Calculated properties

Task: estimate the HSE06 on r²SCAN geometries result for an H atom (neighbours In at 1.92 Å (which has 5 O), In at 1.98 Å (5 O); nearest O at 2.56 and 2.62 Å) at an O vacancy holding one H (charge +1; as H on metal; the missing O was bonded to 3 In and 1 Ga; nearest metals In at 2.2 Å, Ga at 2.3 Å, In at 2.3 Å, In at 2.7 Å and Ga at 3.6 Å) in InGaZnO₄ in the amorphous phase (remark: such values missed their lab check, which had only other elements; a learned potential made the glass).
Answer: quadrupole coupling C_Q of ²H 0.054 MHz and field-gradient asymmetry η 0.23